Calculated properties

SiO2/Si0.5Ge0.5(001) strained to Si, Si atom (bonded to 1 H at 1.57 Å, 2 Si at 2.33 to 2.34 Å and 1 Ge at 2.36 Å; bonded to the added H; 8.8 Å into the Si0.5Ge0.5 from the other interface) at interstitial H (charge +1; 8.3 Å into the Si0.5Ge0.5 from the interface) in a stack by HSE06 hybrid DFT (remark: one small model of the interface; the alloy is an ordered stand-in) -> intrinsic-atomic-orbital (IAO) charge of Si (ground state) 0.22 e
clean monoclinic HfO2(001) surface, Si atom (in F3Si; bonded to 3 F, and to O of the surface) of reacted SiF4 (split into F3Si (on Hf and O) and F (on Hf)), surface coverage 0.95 nm⁻² by HSE06 ΔSCF on r2SCAN+rVV10 geometries (remark: its lab check passed, but had no case like this; the surface is metastable, as it has a lower form; other products may be lower) -> core-level Si 2p3/2 binding energy (from the vacuum level of the adsorbate-free surface, calibrated to one measured line) 110.45 eV
monoclinic zirconia, Tc_Zr, charge +2, spin 1/2, about C1 symmetry, nucleus: O with 1 Tc at 1.99 Å and 3 Zr at 2.24 to 2.44 Å, 1.99 Å from the atom with the most spin by r2SCAN on HSE06 geometries -> quadrupole coupling eQVzz/h of ¹⁷O -5.07 MHz, net spin on the atom (in its Voronoi cell) 0.046 electrons
interstitial F at the RuAl(110)/O-terminated α-quartz SiO2(0001) interface, areal solute density 1/1.26 nm⁻², commensurate 10:6 surface cells, θ = 0°, ε(SiO2) = 1.1%, -1% by DFT (PBEsol) (remark: not checked against measurements; an idealized interface, with no sites tried inside the SiO2; the partner has distorted; the interface was relaxed in a higher electronic state) -> segregation energy from an interstitial site in bulk RuAl (negative if bound) (most stable site) -5.09 eV
amorphous In-Zn oxide (In:Zn = 1:3), Zn atom (bonded to 4 O; 3.39 Å from the defect) at an O vacancy (charge +2; the missing O was bonded to 2 In and 1 Zn; nearest metals In at 2.4 Å, In at 2.4 Å, Zn at 2.7 Å, Zn at 3.0 Å and Zn at 3.4 Å) by LAK on r2SCAN geometries (remark: such values missed their lab check; a learned potential made the glass) -> quadrupole coupling C_Q of ⁶⁷Zn 22.6 MHz
the reaction SiH2Cl2* → SiHCl2* + H* on Ru/Si-terminated CsCl-type RuSi(110) precovered with 2.1 tmm per nm², 0.97 nm² cell, tmm: trimethylenemethane by r2SCAN+rVV10//rev-vdW-DF2 (remark: the same calculation in rev-vdW-DF2 missed its lab check on clean surfaces' barriers; the surface itself rearranges; the layer rearranges into a higher form than its reference, and a lower one may exist; an adsorbed state may be short-lived; it may split as it lands) -> activation barrier from the adsorbed reactant 0.27 eV
6-cation-layer rutile (P42/mnm) TiO2(110) slab in vacuum, 2×1 cell, bare, 2 Gd on Ti sites and 1 O vacancy per 38 Å² cell, dopants in the outermost cation layer by PBEsol on r2SCAN+rVV10 geometries (remark: the same calculation in r2SCAN+rVV10 missed its lab check; includes a lasting rearrangement of the host) -> segregation energy from the film's middle (negative if favorable) -0.307 eV per Gd
aqueous conversion of [WF4(H2O)2] (octahedral, triplet) to [WF4(H2O)3] (capped trigonal prismatic, triplet), atom balance closed with H2O(liq) by LC-ωPBE-D3(BJ)/SMD//B3LYP-D4 with no outer waters (remark: not checked against measurements) -> standard Gibbs energy change at 25 °C 50.3 kJ/mol
bare zinc-blende ZnS(110), intact adsorbed SiMe3Cl, surface coverage 0.82 nm⁻² by r2SCAN on r2SCAN+rVV10 geometries -> shift of the vacuum level by the adsorbate (relative to the adsorbate-free surface) -0.92 eV
zinc-blende aluminum arsenide, Be_Al-v_As, global-minimum configuration found for each charge state by r2SCAN meta-GGA (remark: not checked against measurements) -> lowest principal value of the elastic dipole (positive if it expands the crystal) (charge +2, Fermi level at the valence band top) 2.8 eV, middle principal value of the elastic dipole (positive if it expands the crystal) (charge +2, Fermi level at the valence band top) 2.8 eV, highest principal value of the elastic dipole (positive if it expands the crystal) (charge +2, Fermi level at the valence band top) 4.0 eV
amorphous 1:4:1 indium-gallium-zinc oxide, O atom (bonded to 2 Ga and 1 Zn at 1.88 to 1.94 Å), pristine structure from quench run 4 by r2SCAN meta-GGA (remark: such values missed their lab check; a learned potential made the glass; the sign means little, as η is near 1) -> quadrupole coupling C_Q of ¹⁷O 3.30 MHz, field-gradient asymmetry η 0.94
amorphous 4:1:1 indium-gallium-zinc oxide, O atom (bonded to 1 In, 1 Ga and 1 Zn; 3.70 Å from the defect) at an O vacancy (charge +2; the missing O was bonded to 2 In and 1 Zn; nearest metals Zn at 1.9 Å, In at 1.9 Å, In at 2.3 Å, In at 3.1 Å and In at 3.2 Å) by r2SCAN meta-GGA (remark: such values missed their lab check; a learned potential made the glass) -> quadrupole coupling C_Q of ¹⁷O -3.62 MHz, field-gradient asymmetry η 0.68